First-principles data

| crystal | system | method | remark | IIR per cell (in-plane, x + y) [km/mol] |
|---|---|---|---|---|
| low-cristobalite SiO2(101) (single-silanol coverage: 4.9 nm⁻²) | band of the torsion of OH bonded to Si (one mode per cell) at the reacting site before the step O-HfI3* + NH3 → O-HfI2(NH2)* + HI (earlier: HfI4 binds at O-H and loses I as HI), A_cell = 1.6 nm² | DFT (PBEsol) | not checked against measurements; rough, from few k-points | 81 |